Relaxed structures from a DFT study of interstitial C at the (101) twin boundary in C54 TiSi2

They can include metastable forms and reference structures, such as a clean host or a free molecule. Learned potentials proposed many of the starting structures, and made any amorphous part.

A bicrystal and its third vector (CSi112Ti56), relaxed in r2SCAN:
169
Lattice="8.228 4.885 0 -8.228 4.885 0 0 0 29.0505" pbc="T T T"
Si 2.456 2.668 0
Ti -3.07 2.872 0
Si -0.411 2.874 0
Si -6.572 5.109 0
Si 1.657 5.112 0
Si -3.703 5.316 0
Ti -1.045 5.315 0
Si 4.525 5.316 0
Ti 7.184 5.314 0
Si 2.457 7.552 0
Ti -3.068 7.756 0
Si -0.409 7.758 0
Ti 1.038 1.7 1.982
Ti -5.152 4.142 1.983
Si 0.29 4.14 2.041
Ti 3.076 4.142 1.983
Si -4.403 6.582 2.041
Ti 1.039 6.584 1.985
Si 3.826 6.582 2.043
Si 0.29 9.024 2.042
Si -1.757 1.708 2.069
Si -2.356 4.15 2.07
Si 5.872 4.151 2.07
Si -1.757 6.592 2.071
Si -0.309 0.542 4.136
Si -3.806 2.985 4.136
Ti -1.03 2.981 4.134
Si 1.759 2.955 4.102
Si 4.421 2.984 4.136
Si -5.873 5.397 4.103
Ti -3.084 5.424 4.135
Si -0.307 5.426 4.136
Si 2.356 5.397 4.103
Ti 5.144 5.425 4.135
Si 1.758 7.84 4.102
Ti -1.03 7.867 4.135
Si -2.364 1.82 6.211
Si 0.312 1.804 6.204
Si -4.425 4.248 6.205
Ti 1.029 4.244 6.185
Si 3.805 4.247 6.205
Si -1.751 4.261 6.209
Si 6.477 4.265 6.209
Ti -5.143 6.689 6.183
Si -2.361 6.705 6.211
Si 0.313 6.689 6.201
Ti 3.086 6.689 6.184
Ti 1.029 9.131 6.182
Ti -1.033 0.644 8.299
Ti -3.087 3.087 8.296
Si -0.312 3.081 8.277
Si 2.368 3.076 8.273
Ti 5.144 3.091 8.298
Si -6.475 5.52 8.272
Si -3.809 5.53 8.278
Ti -1.026 5.525 8.29
Si 1.752 5.515 8.271
Si 4.421 5.532 8.279
Si -0.311 7.971 8.269
Si 2.361 7.959 8.275
Si 0.315 4.351 10.345
Si -1.768 6.811 10.348
Si 0.316 9.233 10.329
Si -1.753 1.939 10.379
Ti 1.039 1.913 10.363
Ti -5.149 4.357 10.361
Si -2.36 4.375 10.368
Ti 3.079 4.355 10.361
Si 5.851 4.391 10.372
Si -4.415 6.8 10.36
Ti 1.039 6.794 10.353
Si 3.812 6.794 10.351
Si -0.278 0.77 12.413
Si -3.838 3.201 12.443
Si 1.755 3.196 12.441
Si -5.865 5.644 12.435
Si -0.281 5.612 12.413
Si 2.373 5.635 12.435
Si 1.779 8.079 12.419
Ti -1.059 3.194 12.508
Si 4.408 3.197 12.466
Ti -3.062 5.627 12.462
Ti 5.174 5.645 12.52
Ti -1.052 8.08 12.453
Si 0.373 2.027 14.525
Ti 3.058 2.028 14.525
Si -2.528 2.34 14.525
Ti -7.214 4.454 14.525
Si -4.494 4.479 14.525
Ti 1.041 4.475 14.525
Si 3.745 4.467 14.525
Si -1.619 4.678 14.525
Si 6.689 4.921 14.525
Si 0.471 6.852 14.525
Ti 3.065 6.916 14.525
Si -2.505 6.972 14.525
C -0.965 8.051 14.525
Ti -1.059 3.195 16.542
Ti 5.174 5.645 16.53
Si -0.278 0.77 16.636
Si -3.837 3.201 16.607
Si 1.753 3.197 16.609
Si 4.409 3.197 16.584
Si -5.865 5.645 16.615
Ti -3.062 5.627 16.588
Si -0.282 5.611 16.636
Si 2.374 5.636 16.614
Ti -1.051 8.08 16.597
Si 1.777 8.079 16.631
Si -1.753 1.939 18.67
Ti 1.039 1.914 18.688
Ti -5.15 4.358 18.689
Si -2.361 4.374 18.681
Si 0.314 4.352 18.705
Ti 3.078 4.356 18.689
Si 5.85 4.391 18.678
Si -4.416 6.801 18.69
Si -1.769 6.811 18.701
Ti 1.039 6.795 18.697
Si 3.811 6.795 18.7
Si 0.316 9.235 18.721
Ti -1.033 0.645 20.751
Ti -3.087 3.087 20.754
Si -0.312 3.082 20.774
Si 2.368 3.077 20.777
Ti 5.144 3.091 20.752
Si -6.476 5.521 20.779
Si -3.809 5.53 20.772
Ti -1.026 5.526 20.76
Si 1.751 5.516 20.78
Si 4.421 5.532 20.771
Si -0.312 7.971 20.781
Si 2.361 7.96 20.775
Si -2.366 1.82 22.839
Si 0.311 1.805 22.846
Si -4.425 4.249 22.846
Si 3.804 4.248 22.846
Si -1.751 4.262 22.841
Si 6.477 4.265 22.841
Si -2.362 6.705 22.839
Si 0.312 6.69 22.849
Ti 1.029 4.245 22.866
Ti -5.143 6.69 22.867
Ti 3.086 6.69 22.866
Ti 1.029 9.132 22.868
Si -0.309 0.542 24.914
Si -3.806 2.984 24.914
Ti -1.03 2.981 24.916
Si 1.758 2.956 24.949
Si 4.421 2.984 24.914
Si -5.873 5.398 24.948
Ti -3.084 5.424 24.915
Si -0.308 5.426 24.914
Si 2.357 5.398 24.948
Ti 5.144 5.425 24.916
Si 1.757 7.841 24.949
Ti -1.03 7.867 24.916
Si -1.756 1.708 26.981
Si 0.29 4.14 27.01
Si -2.357 4.151 26.98
Si 5.871 4.151 26.98
Si -4.404 6.582 27.01
Si -1.756 6.592 26.979
Si 3.825 6.582 27.008
Si 0.29 9.024 27.009
Ti 1.038 1.7 27.068
Ti -5.152 4.142 27.067
Ti 3.076 4.142 27.067
Ti 1.039 6.584 27.066

A bicrystal and its third vector (CSi56Ti28), relaxed in r2SCAN:
85
Lattice="8.228 0 0.0001 0 4.885 0 0.0004 0.0001 29.0884" pbc="T T T"
Si 1.656 0.215 0.001
Si 4.525 0.422 0.001
Ti 7.182 0.42 0.001
Si 2.454 2.655 0.001
Ti 5.16 2.862 0.001
Si 7.817 2.864 0.001
Ti 1.036 1.69 1.981
Si 3.826 1.687 2.04
Si 0.289 4.13 2.039
Ti 3.077 4.133 1.978
Si 6.47 1.699 2.069
Si 5.873 4.142 2.068
Si 2.354 0.505 4.099
Ti 5.144 0.531 4.13
Si 7.921 0.532 4.132
Si 1.759 2.948 4.096
Si 4.418 2.976 4.132
Ti 7.197 2.973 4.13
Si 0.312 1.796 6.194
Ti 3.085 1.798 6.181
Si 5.865 1.812 6.205
Ti 1.03 4.238 6.179
Si 3.804 4.241 6.198
Si 6.476 4.256 6.201
Si 1.756 0.633 8.264
Si 4.416 0.64 8.269
Ti 7.197 0.632 8.285
Si 2.363 3.075 8.269
Ti 5.143 3.083 8.291
Si 7.916 3.073 8.256
Si 3.818 1.907 10.349
Si 6.463 1.927 10.343
Si 0.323 4.343 10.31
Ti 1.047 1.908 10.359
Ti 3.076 4.352 10.366
Si 5.856 4.386 10.354
Si 7.958 0.742 12.362
Si 2.376 0.763 12.438
Si 1.776 3.202 12.427
Ti 5.184 0.749 12.484
Si 4.399 3.2 12.452
Ti 7.166 3.2 12.461
Si 6.663 0.039 14.544
Si 0.464 1.956 14.546
Ti 3.047 2.034 14.546
Si 5.634 2.245 14.546
C 7.272 3.175 14.546
Ti 1.006 4.452 14.546
Si 3.772 4.479 14.546
Ti 5.184 0.749 16.607
Si 4.4 3.2 16.639
Ti 7.166 3.2 16.629
Si 7.958 0.742 16.729
Si 2.376 0.763 16.653
Si 1.776 3.202 16.665
Ti 1.048 1.908 18.733
Si 3.818 1.907 18.742
Si 6.464 1.927 18.749
Ti 3.077 4.353 18.726
Si 5.856 4.386 18.737
Si 0.323 4.343 18.781
Si 1.756 0.633 20.828
Si 4.417 0.64 20.823
Ti 7.198 0.633 20.806
Si 2.364 3.075 20.822
Ti 5.144 3.083 20.8
Si 7.916 3.073 20.836
Si 0.313 1.797 22.898
Ti 3.086 1.798 22.911
Si 5.866 1.812 22.887
Ti 1.031 4.238 22.913
Si 3.805 4.241 22.893
Si 6.476 4.256 22.89
Si 2.354 0.505 24.992
Ti 5.144 0.532 24.961
Si 7.921 0.532 24.959
Si 1.76 2.948 24.995
Si 4.419 2.976 24.959
Ti 7.198 2.974 24.961
Si 6.47 1.699 27.022
Si 5.874 4.142 27.023
Ti 1.037 1.69 27.111
Si 3.827 1.687 27.051
Si 0.289 4.13 27.052
Ti 3.078 4.133 27.113
